Within r2SCAN, tetragonal W₅Mo₄ (space group I4/mmm) is found to have a DOS within ~0.2 eV of E_F of 0.455 states/eV per atom. Within PBEsol, orthorhombic Cu₂GeSe₃ (+1% biaxial strain in the (001) plane) is found to have a DOS within ~0.2 eV of E_F of 0.161 states/eV per atom, an energy relative to the unstrained structure of 1.019 meV per atom and a direction-averaged in-plane stress σ_ip (positive for tension) of 0.750 GPa. orthorhombic NbVRh₂Pt₂Zn₂ (space group C222) was studied in WC, where its DOS within ~0.2 eV of E_F equals 0.543 states/eV per atom, its spin polarization P close to the Fermi level equals 39.10 % and its largest on-site spin moment equals 0.582 μB. cubic YAg₂In (space group Fm-3m) was studied in LDA, where its DOS within ~0.2 eV of E_F equals 0.332 states/eV per atom and its Fermi-surface average of v_F equals 7.361 10⁵ m/s.